{"compound": "gaseous BCl3(NH3)⁺", "system": "doublet, cation of: amminetrichloroboron", "method": "ωB97X-D3(BJ)", "Hirshfeld charge on the B atom [e]": 0.14, "least positive Hirshfeld charge on one Cl atom [e]": -0.02, "most positive Hirshfeld charge on one Cl atom [e]": 0.17, "Hirshfeld charge on the ammine ligand [e]": 0.55, "Hirshfeld spin population on the B atom": 0.02, "lowest Hirshfeld spin population on one Cl atom": 0.00}